DFT results

* the gas-phase reaction Ru(C6H6) + Si(OH)(NH2)3 → RuH(OSi(NH2)3)(C6H6), second reactant: a molecular model of a silanol on nitride; surface modeled: silicon nitride: ωB97X-D3(BJ) (ωB97X-V for some structures) (remark: the new group bends back onto the metal, which a surface may not allow) vibrational zero-point term in ΔrH 8.2 kJ/mol